Simulation summary

compound & symmetry & system & theory & formation enthalpy [eV per atom] \\
\hline
Ca$_{5}$Al$_{2}$As$_{6}$ & Pbam & - & r²SCAN+rVV10 & -1.20 \\
TiRuB$_{3}$ & R$\bar{3}$m & - & r2SCAN & -0.65 \\
AgZn7Ta16O48 & C2/m & - & r²SCANh & -2.75 \\
Ti$_{4}$Al$_{2}$Bi & P4/nmm & - & PBEsol & -0.31 \\
Cu$_{2}$SiO$_{3}$ & Immm & without spin polarization & HSE06 & -1.65 \\
GaVO3 & P-1 & - & r²SCAN+U & -2.35 \\
HgCd$_{2}$SeS$_{2}$ & Cmc2$_{1}$ & - & r²SCAN+rVV10 & -0.58 \\
ZrTaN$_{2}$ & P6$_{3}$/mmc & - & r2SCAN & -1.51 \\
Pt$_{5}$Si$_{4}$ & I4/m & - & r2SCAN & -0.57 \\
NaZn2Ta2F15 & R-3c & - & r2SCAN & -3.19 \\
Ba3Ru2O9 & R-3c & - & r2SCAN & -2.04 \\
Ag$_{2}$ZnCl$_{4}$ & Pnma & - & r2SCAN & -0.95 \\